{"compound": "O3-NaRhO2", "space_group": "R-3m", "method": "r2SCAN", "formation energy from the elements [eV atom⁻¹]": -1.35}
{"compound": "Pt2FeAl", "space_group": "I4/mmm", "method": "r2SCAN", "formation energy from the elements [eV atom⁻¹]": -0.69}
{"compound": "CuMoTe2S6", "space_group": "P21/m", "method": "r²SCAN+rVV10", "formation energy from the elements [eV atom⁻¹]": -0.12}
{"compound": "Lu2BeO4", "space_group": "Fddd", "method": "r2SCAN", "formation energy from the elements [eV atom⁻¹]": -3.46}
{"compound": "CsSbO3", "space_group": "R-3", "method": "r2SCAN", "formation energy from the elements [eV atom⁻¹]": -1.71}
{"compound": "Hf3Fe6H8", "space_group": "I41/a", "method": "PBEsol", "formation energy from the elements [eV atom⁻¹]": -0.22}
{"compound": "TlCo2S2", "space_group": "I4/mmm", "system": "NM calculation", "method": "r2SCAN", "formation energy from the elements [eV atom⁻¹]": -0.28}
{"compound": "CsKAg4Te2Se", "space_group": "P4/nmm", "method": "r²SCAN+rVV10", "formation energy from the elements [eV atom⁻¹]": -0.50}
{"compound": "Ag2PbBi2Te2", "space_group": "R-3m", "method": "r²SCANh", "formation energy from the elements [eV atom⁻¹]": -0.14}
{"compound": "VSbP", "space_group": "I4/mmm", "method": "r²SCAN+rVV10", "formation energy from the elements [eV atom⁻¹]": -0.37}
{"compound": "Ba3HfO5", "space_group": "P4/mmm", "method": "r2SCAN", "formation energy from the elements [eV atom⁻¹]": -3.25}
{"compound": "OsBeSi", "space_group": "Pnma", "method": "r2SCAN", "formation energy from the elements [eV atom⁻¹]": -0.46}
{"compound": "Si3BC3S", "space_group": "P-3m1", "method": "r²SCAN+rVV10", "formation energy from the elements [eV atom⁻¹]": -0.34}
{"compound": "SrYMgZr2N5", "space_group": "P3m1", "method": "r2SCAN", "formation energy from the elements [eV atom⁻¹]": -1.59}
{"compound": "Cr8B", "space_group": "Cmcm", "method": "r2SCAN", "formation energy from the elements [eV atom⁻¹]": 0.01}
{"compound": "Bi", "space_group": "I-43d", "system": "NM calculation", "method": "r²SCAN+rVV10", "formation energy from the elements [eV atom⁻¹]": 0.13}